Computed values

- elementary step TaF2(ads) + H(ads) → TaF(ads) + HF(ads) on the Al-terminated (110) surface of Al3Ta: rev-vdW-DF2 (remark: this method missed its lab check; the saddle is only one stage's, and another may be higher; DFT didn't follow the whole path) reaction barrier referenced to the separately adsorbed reactants 1.82 eV
- bare NiAl(110), surface Al atom (bonded to 6 Ni and 4 Al, and to O of the adsorbate; 0.1 Å above the adsorbate-free surface's top heavy atom) beside intact adsorbed H2O, coverage 1.08 per nm²: RPBE ΔSCF on r2SCAN+rVV10 geometries (remark: its lab check passed, but had no case like this) XPS chemical shift of Al 2p3/2 from the substrate component 0.42 eV